Q: What does LDA give for the Sb_Ge defect in Mn2Ni3Ge (space group R-3m) (1-in-4 replacement)?
A: The density of states within about 0.4 eV of the Fermi level is 0.650 states/eV per atom, the spin polarisation near the Fermi level is -24.53 %, the net spin moment of the cell is 34.87 μB and the largest spin moment on one atom is 3.929 μB.

Task: estimate the optB88-vdW result for the Zn_Cu defect in La2Cu2O5 (space group Pbam) (1-in-8 replacement) (remark: doubtful: it includes the strain energy of another functional's geometry).
Answer: substitution energy -1.12 eV

Q: What does HSE06 give for Sc3GaAl2P6 (space group C222)?
A: The energy of formation is -0.82 eV per atom.

Task: estimate the N12 result for the S_As defect (next to 4 Ti) in Ba2Ti2Fe2As4O (space group Fmmm) (1-in-12 replacement).
Answer: density of states within about 0.4 eV of the Fermi level 0.688 states/eV per atom

Q: What does MS-PBEl give for La3RhZn3Ge2 (space group P-62m)?
A: The density of states within about 0.4 eV of the Fermi level is 0.420 states/eV per atom.

Task: estimate the PBEsol result for PtAu11Sn12Sb12 (space group R3).
Answer: density of states within about 0.4 eV of the Fermi level 0.482 states/eV per atom

Task: estimate the r2SCAN result for the Ni_Cr defect in PdCr2Te4 (space group I4_1/amd) (1-in-8 replacement).
Answer: substitution energy 0.50 eV

Task: estimate the PBEsol result for a (10-11)-cut slab of Na2Li2PbSb2 (around 8 Å in thickness, indices relative to the ordered structure's axes, outermost Li exchanged for In).
Answer: ionization potential 4.19 eV

Task: estimate the rev-vdW-DF2 result for an isolated sheet of Hf3TiTe8 (space group R-3m) (3-layer).
Answer: cleavage energy 0.34 J/m²

Task: estimate the PBEsol result for SrAl (space group R-3m).
Answer: density of states within about 0.2 eV of the Fermi level 0.638 states/eV per atom and mean Fermi velocity 3.206 10⁵ m/s

Q: What does r2SCAN give for the As_Ag defect in delafossite AgAlO2 (space group R-3m) (1-in-7 replacement) (remark: doubtful: differences from other cells or methods may come from unequal k-meshes, smearings or other settings)?
A: The largest spin moment on one atom is 0.410 μB.

Task: estimate the HSE06 result for a (001) slab of TlFeBr3 (space group Pnma) (slab thickness = 7.5 Å).
Answer: mean distance to the nearest neighbour 2.699 Å, distance between the film's outermost nuclei 6.122 Å and shortest distance between two atoms 2.522 Å

Q: What does HISS give for Zr6C5O (space group C2/m)?
A: The density of states within about 0.4 eV of the Fermi level is 0.163 states/eV per atom.

Task: estimate the DD-RSH-CAM result for N substituting for O (next to 2 La, 1 Lu and 1 Y) in La3Y2LuO9 (space group P3m1) (11.1% N).
Answer: computed widest gap near the Fermi level 4.249 eV, computed gap between filled and empty levels 4.249 eV, net spin moment of the cell 1 μB and largest spin moment on one atom 0.797 μB

Task: estimate the r2SCAN result for the Cl_B defect in Ni2B (space group I4/mcm) (1-in-8 replacement).
Answer: density of states within about 0.4 eV of the Fermi level 0.571 states/eV per atom

Q: What does r2SCAN give for CaNi3Si2 (space group P6/mmm)?
A: The density of states within about 0.4 eV of the Fermi level is 0.531 states/eV per atom.

Task: estimate the rMS-RPBEl result for an isolated sheet of TaWS3Se (space group Cm) (2-layer).
Answer: computed band gap 0.00 eV

Task: estimate the LDA result for CdTaNbO6 (space group Cm).
Answer: volume 12.9 Å³ per atom

Task: estimate the SCAN+rVV10 result for Cu substituting for Mn in KMnF3 (space group I4/mcm) (1 in 8).
Answer: computed widest gap near the Fermi level 2.217 eV and computed gap between filled and empty levels 0.205 eV

Q: What does PBEsol+D3(BJ) give for the (11-20) surface of CeAgGe (space group P63mc) (9.0 Å film) (remark: doubtful: it includes the strain energy of another functional's geometry)?
A: The surface energy is 1.82 J/m².

Q: What does r2SCAN+rVV10 give for the V_Mg (q = 0) defect in MgScS2 (space group R-3m) (28-atom simulation cell)?
A: The density of states within about 0.4 eV of the Fermi level is 0.375 states/eV per atom.

Task: estimate the HSE03 result for a (110) slab of Co3Ga2 (space group P4/mmm) (slab thickness = 7.9 Å) (remark: doubtful: the cells may be in different spin or electronic states, so their differences needn't come from the stated change).
Answer: net moment 0.97 μB per atom

Task: estimate the HSE06 result for Pd3Te8 (space group R-3).
Answer: density of states within about 0.4 eV of the Fermi level 0.434 states/eV per atom

Task: estimate the BEEF-vdW result for NiC2N2Se2 (space group C2/m).
Answer: volume 19.4 Å³ per atom

Q: What does PET-OMat-S (machine-learned potential) give for the Ga_Al defect (site 1 of 2) in In4Al2P5As (space group Pmm2) (1-in-4 replacement)?
A: The substitution energy is 0.44 eV.

Q: What does HSE06 give for Tl2SeSO4F2 (space group Pm)?
A: The density is 4.929 g/cm³, the mean distance to the nearest neighbour is 1.871 Å, the lattice constant a is 4.691 Å, the lattice constant b is 6.222 Å, the lattice constant c is 7.459 Å and the β of the conventional cell is 105.8 °.

Q: What does r2SCAN give for the Sb_Te defect (site 3 of 4) in MgCd5S2Te4 (space group P3m1) (1-in-12 replacement) (remark: doubtful: the moment doesn't fit the electron count, so bands are partly filled on this k-mesh)?
A: The net spin moment of the cell is 0.555 μB and the largest spin moment on one atom is 0.144 μB.

Q: What does PBEsol give for the Sn_Ga defect in Na3GaI4 (space group I4/mmm) (1-in-4 replacement)?
A: The substitution energy is 1.18 eV.

Q: What does HSE06 give for a (100) slab of Al3As2Sb (space group Pmn2_1) (slab thickness = 12.4 Å)?
A: The mean distance to the nearest neighbour is 2.480 Å, the distance between the film's outermost nuclei is 11.29 Å and the shortest distance between two atoms is 2.421 Å.

Task: estimate the r2SCAN result for a neutral Co-on-Ni antisite in CoNi (space group P-3m1) (36-atom cell, Ni-rich).
Answer: defect formation energy 0.02 eV

Q: What does PBEsol give for the Cr_In defect in CuAu-type CuInS2 (1-in-8 replacement)?
A: The substitution energy is 0.81 eV.

Q: What does HSE06 give for Y6ScGaN8 (space group R-3m)?
A: The computed widest gap near the Fermi level is 1.239 eV and the computed gap between filled and empty levels is 1.239 eV.